Task: estimate the r2SCAN result for LaAgZn (space group P-6m2) (constrained to the LaAgCu lattice).
Answer: density of states within about 0.2 eV of the Fermi level 0.818 states/eV per atom and mean Fermi velocity 4.144 10⁵ m/s

Q: What does PBE give for Pb2SnTiO6 (space group P4mm)?
A: The density is 8.121 g/cm³, the mean distance to the nearest neighbour is 2.063 Å, the lattice constant a is 5.663 Å and the mean distance from the Sn site to its 5 nearest neighbours is 2.073 Å.